Simulation summary

ScPb2NbO6 (space group P4/mmm, no. 123) was studied in DFT (PBEsol), where its enthalpy of formation equals -2.35 eV atom⁻¹. Within DFT-LDA, Li8SnGeO8 (space group Amm2, no. 38) (remark: doubtful: it includes the strain energy of another functional's geometry) is found to have an enthalpy of formation of -2.15 eV atom⁻¹.